Calculated properties

[r2SCAN] CaZnPH (11-20) (P6_3mc), 9.9 Å film: γ_surf = 0.81 J/m^2
[HISS] CaCu2O3 (Pmmn), Bi_{Cu} center, 1 in 16: DOS within ~0.4 eV of EF = 0.185 states/eV per atom
[PBEsol] ordered GaP0.5As0.5 (P2_1/m): atomic volume = 21.5 Å3/atom
[PBEsol+DMFT] zinc-blende HgTe, Ni_{Hg} center, 1 in 16: largest long-lived d-shell local moment in the paramagnetic state = 0.671 Bohr magnetons, max. instantaneous d moment = 1.035 Bohr magnetons
[PBEsol] Pd7In, (100) slab, about 8 Å thick: work function Φ = 5.01 eV
[rVV10] CrPS3Te (C2/m), ultrathin sheet, 2 layers (remark: doubtful): orientationally averaged effective hole mass (harmonic average) = 2.440 m0
[PBEsol] IrRh3 (111) (Pm-3m), 6.6 Å film: DOS within ~0.2 eV of EF = 1.632 states/eV per atom
[r²SCAN+rVV10+SOC] Pb7S5Se2 (C2/m), Bi_{Pb} center (site 1 of 4), 1 in 21 (remark: doubtful: it includes the strain energy of another functional's geometry): substitution energy E_sub = 0.95 eV